{"compound": "Cu on framework B in siliceous OFF zeolite with 3 Ge", "method": "The DFT code (rVV10)", "binding energy of N₂ [kJ mol⁻¹]": 76.2, "binding energy of CO₂ [kJ mol⁻¹]": 46.7, "density [g/cc]": 1.87, "diameter of the largest free sphere (D_f) [Å]": 5.8}